Computed values

Task: estimate the r2SCAN result for ordered ZnS0.75Te0.25 [No. 8].
Answer: shortest distance from Zn to its first shell of neighbours 2.331 Å and longest distance from Zn to its first shell of neighbours 2.581 Å

Q: What does PBE give for ZnSnO3 [No. 13]?
A: The shortest distance from Zn to its first shell of neighbours is 1.991 Å and the longest distance from Zn to its first shell of neighbours is 2.482 Å.

Q: What does PBEsol give for CdZnO2 [Cm]?
A: The shortest distance from Zn to its first shell of neighbours is 1.954 Å and the longest distance from Zn to its first shell of neighbours is 2.006 Å.

Task: estimate the PBEsol result for zeta-FeZn13.
Answer: shortest distance from Zn to its first shell of neighbours 2.491 Å and longest distance from Zn to its first shell of neighbours 3.102 Å

Q: What does PBEsol give for Zn2SSe [Cm]?
A: The shortest distance from Zn to its first shell of neighbours is 2.316 Å and the longest distance from Zn to its first shell of neighbours is 2.441 Å.

Q: What does PBEsol give for MgHg3Zn4S8 [No. 6]?
A: The shortest distance from Zn to its first shell of neighbours is 2.307 Å and the longest distance from Zn to its first shell of neighbours is 2.393 Å.

Task: estimate the PBEsol result for ordered Mg0.25Zn0.75O [No. 8].
Answer: shortest distance from Zn to its first shell of neighbours 1.961 Å and longest distance from Zn to its first shell of neighbours 1.990 Å

Q: What does r2SCAN give for ordered Mg0.5Zn0.5O [No. 12]?
A: The shortest distance from Zn to its first shell of neighbours is 2.124 Å and the longest distance from Zn to its first shell of neighbours is 2.134 Å.

Q: What does r²SCAN+D3(BJ) give for SnZnO2 [Pm]?
A: The shortest distance from Zn to its first shell of neighbours is 1.981 Å and the longest distance from Zn to its first shell of neighbours is 2.113 Å.

Task: estimate the PBEsol result for Zn2SO [Cm].
Answer: shortest distance from Zn to its first shell of neighbours 1.960 Å and longest distance from Zn to its first shell of neighbours 2.024 Å

Q: What does PBE give for Cd2ZnTe3 [No. 8]?
A: The shortest distance from Zn to its first shell of neighbours is 2.688 Å and the longest distance from Zn to its first shell of neighbours is 2.743 Å.

Task: estimate the PBE result for Li2Zn2GaSb [No. 6].
Answer: shortest distance from Zn to its first shell of neighbours 2.489 Å and longest distance from Zn to its first shell of neighbours 3.032 Å